Simulation summary

Q: What does HSE06+BSE give for calcium peroxide (Cmcm) ((001) in-plane biaxial strain of -1.5%)?
A: The Eb (lowest direct exciton) is 2.595 eV.

Q: What does HSE06+BSE give for LiHBrI (Pm)?
A: The Eb (lowest direct exciton) is 0.617 eV, the spectral position of the lowest-energy bright exciton is 4.054 eV and the refractive index n at 589 nm with electron-hole interaction is 2.073.

Q: What does HSE06+BSE give for CsLaS2 (cesium lanthanum sulfide) (R3m) (remark: doubtful)?
A: The Eb (lowest direct exciton) is 0.498 eV, the spectral position of the lowest-energy bright exciton is 3.123 eV and the refractive index n at 589 nm with electron-hole interaction is 2.399.

Q: What does G0W0+BSE give for GaPbIO6 (P312) (+1% biaxial strain in the (0001) plane)?
A: The Eb (lowest direct exciton) is 0.518 eV, the spectral position of the lowest-energy bright exciton is 4.168 eV and the refractive index n at 589 nm with electron-hole interaction is 2.025.

Task: estimate the HSE06+BSE result for LuCuO2 (lutetium copper oxide) (R-3m) (remark: doubtful).
Answer: Eb (lowest direct exciton) 0.619 eV and refractive index n at 589 nm with electron-hole interaction 2.323

Q: What does HSE06+BSE give for Li3TaSe4 (lithium tantalum selenide) (P-43m)?
A: The Eb (lowest direct exciton) is 1.721 eV and the spectral position of the lowest-energy bright exciton is 2.444 eV.

Task: estimate the HSE06+BSE result for strontium metavanadate (C2/m).
Answer: Eb (lowest direct exciton) 2.075 eV and spectral position of the lowest-energy bright exciton 2.859 eV

Task: estimate the HSE06+BSE result for CsRbLi2Br4 (cesium rubidium lithium bromide) (Amm2).
Answer: Eb (lowest direct exciton) 0.834 eV, spectral position of the lowest-energy bright exciton 4.716 eV and refractive index n at 589 nm with electron-hole interaction 1.834